hybrid DFT (HSE06) gives a native C interstitial (C_i) in diamond (carbon) (charge -1, spin 1/2, about C2v symmetry, nucleus: C with 4 C at 1.41 to 1.58 Å, 1.41 Å from the atom with the most spin, mean of 2 alike) a carbon-13 contact hyperfine coupling of -24.9 MHz, a ¹³C anisotropic hyperfine parameter b (A∥ = a + 2b) of -1.26 MHz, a net spin within the atom's Voronoi cell of -0.002 electrons, a s-orbital spin population in the atom's PAW sphere of -0.004 electrons and an atomic p spin population ρ_p (PAW sphere) of -0.018 electrons.
DD-PBE0 on HSE06 geometries predicts that Y incorporated on the Si sublattice (Y_Si) in 4H-silicon carbide (4H polytype, charge 0, spin 1/2, on the quasi-cubic site of Si, about Cs symmetry, nucleus: C with 4 Si at 1.86 to 1.89 Å, 2.91 Å from the atom with the most spin, mean of 2 alike) has a carbon-13 contact hyperfine coupling of 3.13 MHz, a ¹³C anisotropic hyperfine parameter b (A∥ = a + 2b) of 1.88 MHz and a net spin within the atom's Voronoi cell of 0.013 electrons.